Computed values

La2AsO2 (I4/mmm) was studied in r2SCAN, where its ε_1 at 633 nm equals 2.5 and its dielectric loss factor ε″ at 633 nm wavelength equals 0.23.
Within r2SCAN, La2Pd2Ge (Immm) is found to have an ε_1 at 633 nm of 4.0 and a dielectric loss factor ε″ at 633 nm wavelength of 19.